{"formula": "Al₂AsGa₂In₂Sb₅", "sg": "P1, #1", "xc": "hybrid DFT (HSE06)", "energy of mixing from Ga4Al2AsSb5 and In4Al2AsSb5 in the C2 structure [meV/atom]": 8.536}